{"compound": "LaHg3", "space_group": "Pm-3m, cubic", "method": "PET-OMAD-S (machine-learned potential)", "B0 [GPa]": 48}
{"compound": "ScInGa2O6", "space_group": "R3, rhombohedral", "method": "MACE-MPA-0 (machine-learned potential)", "B0 [GPa]": 176}